According to r2SCAN+rVV10, the etch step (*Si)SiI3 + H2O(g) → *SiH + SiI3(OH)(g) (H2O breaking the last Si-Si back bond) on Si(111) with a monolayer of H (one on each outermost Si atom) (in-plane cell area of 1.15 nm²) (remark: not checked against measurements) has an energy of adsorption before reaction (negative = favourable) of -0.23 eV, a ΔE (separated reactants → separated products) of -0.56 eV, an E(adsorbed products) − E(separated reactants) of -0.94 eV and a desorption energy of the gas-phase product of 0.38 eV.
According to RPBE//r2SCAN+rVV10, the reaction O-H* + SiMe3(NMe2) → O-SiMe2(NMe2)* + CH4 (first ligand exchange) on α-cristobalite SiO2(101) with 4.9 single silanols per nm² (1.63 nm² cell) (remark: not checked against measurements) has a ΔE_ads before reaction (negative if bound) of 0.02 eV, a ΔE_rxn from the separated reactants to the separated products of -1.09 eV, a ΔE_rxn from the separated reactants to the separated products, at the most favourable site found of -1.28 eV, a reaction energy to the adsorbed product state, referenced to the separated reactants, before desorption of -0.89 eV and a desorption energy of the gaseous product of -0.19 eV.